First-principles data

m-hafnium oxide, interstitial H atom, charge state +1; r²SCAN; Bader charge of Hf (one atom 2.7 Å from the defect's centre) 2.66 e; Bader charge of O (one atom 2.7 Å from the defect's centre) -1.30 e; Bader charge of O (mean over 2 atoms 2.8 Å from the defect's centre) -1.33 e; Bader charge of Hf (one atom 2.9 Å from the defect's centre) 2.65 e; Bader charge of O (one atom 2.9 Å from the defect's centre) -1.35 e; Bader charge of Hf (mean over 2 atoms 3.0 Å from the defect's centre) 2.65 e